First-principles data

Formula; Symmetry; Method; GH [GPa]; VRH-averaged elastic modulus E [GPa]; Elastic tensor component C11 [GPa]; Elastic tensor component C12 [GPa]; Elastic tensor component C13 [GPa]; Elastic tensor component C33 [GPa]
In2Ga2AlP5; R3m; SevenNet-l3i5 (machine-learned potential); 35.41; 89.07; 109.8; 34.96; 32.74; 131.8